At the r2SCAN+rVV10 level, MgSnN2 in Pna21 (temperature: 300) shows a phonon thermal conductivity κph in the direction where it is highest, from the Boltzmann equation with r2SCAN at 300 K of 49.02 W m-1 K-1, a mean κ_lat at 300 K with no phonon–isotope scattering (r2SCAN phonon BTE) of 49.39 W m-1 K-1, a τ_4ph⁻¹/τ_tot⁻¹ for heat-carrying modes (r2SCAN-BTE, T = 300 K) of 3 % and a phonon mean-free-path at a normalised accumulated thermal conductivity of 0.5 at 300 K (Peierls–Boltzmann equation, r²SCAN) of 400.0 nm.
At the r2SCAN+rVV10 level, RbPdTlAs2 in Cmcm (temperature: 300) shows a phonon thermal conductivity κph in the direction where it is highest, from the Boltzmann equation with r2SCAN at 300 K of 0.53 W m-1 K-1, a mean κ_lat at 300 K with no phonon–isotope scattering (r2SCAN phonon BTE) of 0.42 W m-1 K-1, a mean fractional phonon linewidth ⟨Γ/ω⟩ at T = 300 K from vdW-corrected r²SCAN of 6.6 %, a wave-like tunneling fraction of the lattice thermal conductivity at 300 K from r2SCAN with van der Waals corrections of 25 %, a τ_4ph⁻¹/τ_tot⁻¹ for heat-carrying modes (r2SCAN-BTE, T = 300 K) of 22 % and a phonon mean-free-path at a normalised accumulated thermal conductivity of 0.5 at 300 K (Peierls–Boltzmann equation, r²SCAN) of 4.3 nm.
At the r2SCAN meta-GGA level, FrAl3O5 in C2/c, No. 15 (temperature: 300) shows a phonon thermal conductivity κph in the direction where it is highest, from the Boltzmann equation with r2SCAN at 300 K of 2.35 W m-1 K-1, a mean κ_lat at 300 K with no phonon–isotope scattering (r2SCAN phonon BTE) of 1.63 W m-1 K-1, a τ_4ph⁻¹/τ_tot⁻¹ for heat-carrying modes (r2SCAN-BTE, T = 300 K) of 11 % and a phonon mean-free-path at a normalised accumulated thermal conductivity of 0.5 at 300 K (Peierls–Boltzmann equation, r²SCAN) of 3.1 nm.
According to r2SCAN meta-GGA, LaAlO3 in Imma (temperature: 300, grain: 20) has a phonon thermal conductivity κph in the direction where it is highest, from the Boltzmann equation with r2SCAN at 300 K of 11.22 W m-1 K-1, a mean κ_lat at 300 K with no phonon–isotope scattering (r2SCAN phonon BTE) of 10.65 W m-1 K-1, a τ_4ph⁻¹/τ_tot⁻¹ for heat-carrying modes (r2SCAN-BTE, T = 300 K) of 9 % and a phonon mean-free-path at a normalised accumulated thermal conductivity of 0.5 at 300 K (Peierls–Boltzmann equation, r²SCAN) of 4.6 nm.
At the r2SCAN meta-GGA level, MgWN2 in P63/mmc (temperature: 300) shows a phonon thermal conductivity κph in the direction where it is highest, from the Boltzmann equation with r2SCAN at 300 K of 96.95 W m-1 K-1, a smallest principal value of the lattice thermal conductivity tensor at 300 K calculated with the r²SCAN functional of 40.33 W m-1 K-1, a maximum-to-minimum directional phonon thermal conductivity ratio at 300 K from the r²SCAN functional of 2.4, a mean κ_lat at 300 K with no phonon–isotope scattering (r2SCAN phonon BTE) of 89.82 W m-1 K-1, a mean relative phonon linewidth at 300 K (r2SCAN) of 0.4 % and a τ_4ph⁻¹/τ_tot⁻¹ for heat-carrying modes (r2SCAN-BTE, T = 300 K) of 3 %.
At the r2SCAN meta-GGA level, Zn2GaTaN4 in I-4 (temperature: 300) shows a phonon thermal conductivity κph in the direction where it is highest, from the Boltzmann equation with r2SCAN at 300 K of 47.58 W m-1 K-1, a mean κ_lat at 300 K with no phonon–isotope scattering (r2SCAN phonon BTE) of 47.51 W m-1 K-1, a τ_4ph⁻¹/τ_tot⁻¹ for heat-carrying modes (r2SCAN-BTE, T = 300 K) of 5 %, a phonon mean-free-path at a normalised accumulated thermal conductivity of 0.5 at 300 K (Peierls–Boltzmann equation, r²SCAN) of 211.2 nm, a κph,a (300 K, r2SCAN BTE) of 43.17 W m-1 K-1 and a lattice thermal cond. κ_latt ∥ b (T = 300 K, r2SCAN, Boltzmann eq.) of 43.17 W m-1 K-1.
At the r2SCAN meta-GGA level, Ho2CF2 in P-3m1, No. 164 shows a phonon thermal conductivity κph in the direction where it is highest, from the Boltzmann equation with r2SCAN at 300 K of 7.67 W m-1 K-1, a phonon mean-free-path at a normalised accumulated thermal conductivity of 0.5 at 300 K (Peierls–Boltzmann equation, r²SCAN) of 28.8 nm, a mean κ_lat at 300 K with no phonon–isotope scattering (r2SCAN phonon BTE) of 6.70 W m-1 K-1 and a τ_4ph⁻¹/τ_tot⁻¹ for heat-carrying modes (r2SCAN-BTE, T = 300 K) of 7 %.
According to r2SCAN meta-GGA, BaNiF6 in R-3 (temperature: 300) has a phonon thermal conductivity κph in the direction where it is highest, from the Boltzmann equation with r2SCAN at 300 K of 4.98 W m-1 K-1, a smallest principal value of the lattice thermal conductivity tensor at 300 K calculated with the r²SCAN functional of 2.35 W m-1 K-1, a maximum-to-minimum directional phonon thermal conductivity ratio at 300 K from the r²SCAN functional of 2.1, a mean κ_lat at 300 K with no phonon–isotope scattering (r2SCAN phonon BTE) of 3.25 W m-1 K-1, a mean relative phonon linewidth at 300 K (r2SCAN) of 2.0 % and a τ_4ph⁻¹/τ_tot⁻¹ for heat-carrying modes (r2SCAN-BTE, T = 300 K) of 23 %.
According to r2SCAN meta-GGA, KSb(PO4)2 in R-3 (temperature: 300) has a phonon thermal conductivity κph in the direction where it is highest, from the Boltzmann equation with r2SCAN at 300 K of 2.85 W m-1 K-1, a mean κ_lat at 300 K with no phonon–isotope scattering (r2SCAN phonon BTE) of 2.22 W m-1 K-1, a τ_4ph⁻¹/τ_tot⁻¹ for heat-carrying modes (r2SCAN-BTE, T = 300 K) of 25 % and a phonon mean-free-path at a normalised accumulated thermal conductivity of 0.5 at 300 K (Peierls–Boltzmann equation, r²SCAN) of 10.5 nm.
At the r2SCAN meta-GGA level, RbBeB3N4 in Pmm2, No. 25 (temperature: 300) shows a phonon thermal conductivity κph in the direction where it is highest, from the Boltzmann equation with r2SCAN at 300 K of 29.23 W m-1 K-1, a mean κ_lat at 300 K with no phonon–isotope scattering (r2SCAN phonon BTE) of 22.20 W m-1 K-1, a τ_4ph⁻¹/τ_tot⁻¹ for heat-carrying modes (r2SCAN-BTE, T = 300 K) of 13 % and a phonon mean-free-path at a normalised accumulated thermal conductivity of 0.5 at 300 K (Peierls–Boltzmann equation, r²SCAN) of 20.0 nm.
At the r2SCAN meta-GGA level, PtSO4 in C2/c, No. 15 shows a phonon thermal conductivity κph in the direction where it is highest, from the Boltzmann equation with r2SCAN at 300 K of 16.26 W m-1 K-1, a phonon mean-free-path at a normalised accumulated thermal conductivity of 0.5 at 300 K (Peierls–Boltzmann equation, r²SCAN) of 74.4 nm, a mean κ_lat at 300 K with no phonon–isotope scattering (r2SCAN phonon BTE) of 13.68 W m-1 K-1 and a τ_4ph⁻¹/τ_tot⁻¹ for heat-carrying modes (r2SCAN-BTE, T = 300 K) of 16 %.
According to r2SCAN meta-GGA, CsAsTeO6 in P312, No. 149 has a phonon thermal conductivity κph in the direction where it is highest, from the Boltzmann equation with r2SCAN at 300 K of 8.81 W m-1 K-1, a phonon mean-free-path at a normalised accumulated thermal conductivity of 0.5 at 300 K (Peierls–Boltzmann equation, r²SCAN) of 20.3 nm, a mean κ_lat at 300 K with no phonon–isotope scattering (r2SCAN phonon BTE) of 6.35 W m-1 K-1 and a τ_4ph⁻¹/τ_tot⁻¹ for heat-carrying modes (r2SCAN-BTE, T = 300 K) of 8 %.
According to r2SCAN meta-GGA, Rb2ThO3 in C2/m (temperature: 300) has a phonon thermal conductivity κph in the direction where it is highest, from the Boltzmann equation with r2SCAN at 300 K of 1.91 W m-1 K-1, a worst-direction phonon thermal conductivity kph at 300 K (Boltzmann transport, r2SCAN) of 1.01 W m-1 K-1, a ratio of maximum to minimum directional lattice thermal conductivity at 300 K from the Boltzmann transport equation with the r2SCAN functional of 1.89, a mean κ_lat at 300 K with no phonon–isotope scattering (r2SCAN phonon BTE) of 1.45 W m-1 K-1, a mean ratio of phonon line width to phonon frequency at 300 K (DFT-BTE, r2SCAN) of 3.8 % and a proportion of κL due to wave-like phonon tunnelling at 300 K (Boltzmann equation, r2SCAN) of 17 %.
According to r2SCAN meta-GGA, ThCu2P2 in P-3m1, No. 164 (temperature: 300) has a phonon thermal conductivity κph in the direction where it is highest, from the Boltzmann equation with r2SCAN at 300 K of 10.83 W m-1 K-1, a smallest principal value of the lattice thermal conductivity tensor at 300 K calculated with the r²SCAN functional of 5.43 W m-1 K-1, a maximum-to-minimum directional phonon thermal conductivity ratio at 300 K from the r²SCAN functional of 2.0, a mean κ_lat at 300 K with no phonon–isotope scattering (r2SCAN phonon BTE) of 9.16 W m-1 K-1, a mean relative phonon linewidth at 300 K (r2SCAN) of 0.9 % and a τ_4ph⁻¹/τ_tot⁻¹ for heat-carrying modes (r2SCAN-BTE, T = 300 K) of 34 %.
According to r2SCAN meta-GGA, BeCrO4 in P3121 (temperature: 300) has a phonon thermal conductivity κph in the direction where it is highest, from the Boltzmann equation with r2SCAN at 300 K of 2.88 W m-1 K-1, a mean κ_lat at 300 K with no phonon–isotope scattering (r2SCAN phonon BTE) of 2.22 W m-1 K-1, a τ_4ph⁻¹/τ_tot⁻¹ for heat-carrying modes (r2SCAN-BTE, T = 300 K) of 38 % and a phonon mean-free-path at a normalised accumulated thermal conductivity of 0.5 at 300 K (Peierls–Boltzmann equation, r²SCAN) of 3.2 nm.
According to r2SCAN meta-GGA, Cu3VSe4 in P-43m has a phonon thermal conductivity κph in the direction where it is highest, from the Boltzmann equation with r2SCAN at 300 K of 7.08 W m-1 K-1, a phonon mean-free-path at a normalised accumulated thermal conductivity of 0.5 at 300 K (Peierls–Boltzmann equation, r²SCAN) of 109.0 nm, a mean κ_lat at 300 K with no phonon–isotope scattering (r2SCAN phonon BTE) of 7.25 W m-1 K-1 and a τ_4ph⁻¹/τ_tot⁻¹ for heat-carrying modes (r2SCAN-BTE, T = 300 K) of 13 %.
At the r2SCAN meta-GGA level, ZB GaAs shows a phonon thermal conductivity κph in the direction where it is highest, from the Boltzmann equation with r2SCAN at 300 K of 44.24 W m-1 K-1, a phonon mean-free-path at a normalised accumulated thermal conductivity of 0.5 at 300 K (Peierls–Boltzmann equation, r²SCAN) of 181.4 nm, a mean κ_lat at 300 K with no phonon–isotope scattering (r2SCAN phonon BTE) of 45.27 W m-1 K-1, a τ_4ph⁻¹/τ_tot⁻¹ for heat-carrying modes (r2SCAN-BTE, T = 300 K) of 10 %, a κph,a (300 K, r2SCAN BTE) of 44.24 W m-1 K-1 and a lattice thermal cond. κ_latt ∥ b (T = 300 K, r2SCAN, Boltzmann eq.) of 44.24 W m-1 K-1. Experiment gives it a thermal conductivity of 46 W/(m K) (typical value).
According to r2SCAN meta-GGA, low-temperature monoclinic BiPO4 (temperature: 300) has a phonon thermal conductivity κph in the direction where it is highest, from the Boltzmann equation with r2SCAN at 300 K of 1.78 W m-1 K-1, a mean κ_lat at 300 K with no phonon–isotope scattering (r2SCAN phonon BTE) of 1.46 W m-1 K-1, a τ_4ph⁻¹/τ_tot⁻¹ for heat-carrying modes (r2SCAN-BTE, T = 300 K) of 14 % and a phonon mean-free-path at a normalised accumulated thermal conductivity of 0.5 at 300 K (Peierls–Boltzmann equation, r²SCAN) of 3.0 nm.
At the r2SCAN meta-GGA level, CdBeF4 in I4_1/a, No. 88 (temperature: 300) shows a phonon thermal conductivity κph in the direction where it is highest, from the Boltzmann equation with r2SCAN at 300 K of 4.01 W m-1 K-1, a smallest principal value of the lattice thermal conductivity tensor at 300 K calculated with the r²SCAN functional of 2.66 W m-1 K-1, a maximum-to-minimum directional phonon thermal conductivity ratio at 300 K from the r²SCAN functional of 1.5, a mean κ_lat at 300 K with no phonon–isotope scattering (r2SCAN phonon BTE) of 3.58 W m-1 K-1, a mean ratio of phonon line width to phonon frequency at 300 K (DFT-BTE, r2SCAN) of 2.8 % and a proportion of κL due to wave-like phonon tunnelling at 300 K (Boltzmann equation, r2SCAN) of 11 %.
At the r2SCAN meta-GGA level, KZn2ScS4 in P-3m1, No. 164 (temperature: 300) shows a phonon thermal conductivity κph in the direction where it is highest, from the Boltzmann equation with r2SCAN at 300 K of 8.08 W m-1 K-1, a smallest principal value of the lattice thermal conductivity tensor at 300 K calculated with the r²SCAN functional of 3.12 W m-1 K-1, a maximum-to-minimum directional phonon thermal conductivity ratio at 300 K from the r²SCAN functional of 2.6, a mean κ_lat at 300 K with no phonon–isotope scattering (r2SCAN phonon BTE) of 6.60 W m-1 K-1, a mean relative phonon linewidth at 300 K (r2SCAN) of 1.5 % and a proportion of κL due to wave-like phonon tunnelling at 300 K (Boltzmann equation, r2SCAN) of 4 %.
According to r2SCAN meta-GGA, β-BiTaO4 (temperature: 300) has a phonon thermal conductivity κph in the direction where it is highest, from the Boltzmann equation with r2SCAN at 300 K of 2.50 W m-1 K-1, a mean κ_lat at 300 K with no phonon–isotope scattering (r2SCAN phonon BTE) of 2.13 W m-1 K-1, a τ_4ph⁻¹/τ_tot⁻¹ for heat-carrying modes (r2SCAN-BTE, T = 300 K) of 11 % and a phonon mean-free-path at a normalised accumulated thermal conductivity of 0.5 at 300 K (Peierls–Boltzmann equation, r²SCAN) of 10.2 nm.
At the r2SCAN meta-GGA level, K4Al3Si3O12Cl in P-43n, No. 218 (temperature: 300) shows a phonon thermal conductivity κph in the direction where it is highest, from the Boltzmann equation with r2SCAN at 300 K of 2.33 W m-1 K-1, a mean κ_lat at 300 K with no phonon–isotope scattering (r2SCAN phonon BTE) of 2.34 W m-1 K-1, a τ_4ph⁻¹/τ_tot⁻¹ for heat-carrying modes (r2SCAN-BTE, T = 300 K) of 9 % and a phonon mean-free-path at a normalised accumulated thermal conductivity of 0.5 at 300 K (Peierls–Boltzmann equation, r²SCAN) of 26.4 nm.
According to r2SCAN meta-GGA, RhBO3 in R-3c, No. 167 (temperature: 300) has a phonon thermal conductivity κph in the direction where it is highest, from the Boltzmann equation with r2SCAN at 300 K of 65.62 W m-1 K-1, a worst-direction phonon thermal conductivity kph at 300 K (Boltzmann transport, r2SCAN) of 58.19 W m-1 K-1, a ratio of maximum to minimum directional lattice thermal conductivity at 300 K from the Boltzmann transport equation with the r2SCAN functional of 1.13, a mean κ_lat at 300 K with no phonon–isotope scattering (r2SCAN phonon BTE) of 63.45 W m-1 K-1, a mean ratio of phonon line width to phonon frequency at 300 K (DFT-BTE, r2SCAN) of 0.6 % and a proportion of κL due to wave-like phonon tunnelling at 300 K (Boltzmann equation, r2SCAN) of 1 %.
According to r2SCAN meta-GGA, Na2S in P-62m, No. 189 (temperature: 300) has a phonon thermal conductivity κph in the direction where it is highest, from the Boltzmann equation with r2SCAN at 300 K of 1.72 W m-1 K-1, a worst-direction phonon thermal conductivity kph at 300 K (Boltzmann transport, r2SCAN) of 1.38 W m-1 K-1, a ratio of maximum to minimum directional lattice thermal conductivity at 300 K from the Boltzmann transport equation with the r2SCAN functional of 1.24, a mean κ_lat at 300 K with no phonon–isotope scattering (r2SCAN phonon BTE) of 1.49 W m-1 K-1, a mean ratio of phonon line width to phonon frequency at 300 K (DFT-BTE, r2SCAN) of 5.2 % and a phonon mean-free-path at a normalised accumulated thermal conductivity of 0.5 at 300 K (Peierls–Boltzmann equation, r²SCAN) of 5.0 nm.